First-principles data

K₂SrSiO₄ in I4̄2m
functional: MACE-MPA-0 (machine-learned potential)
ΔHf: -2.4 eV per atom

MgYZn₂Hg in I4̄m2
functional: MACE-MPA-0 (machine-learned potential)
ΔHf: -0.3 eV per atom